Calculated properties

compound; space group; case; functional; result; experiment
Sr2ZrHfO6; Pmm2; on the lattice of Sr2ZrTiO6; PBEsol; calculated electronic band gap 3.78 eV; -
vacancy-ordered double perovskite Rb2TiCl6; Fm-3m; -; PBE; "density 2.655 g/cm^3; ⟨dNN⟩ 2.645 Å; cell length a 10.26 Å; mean distance between the titanium site and the 6 closest atoms 2.363 Å"; density 2.92 g/cm³ (298 K), a = 9.94 Å (K2PtCl6 type (J1_1))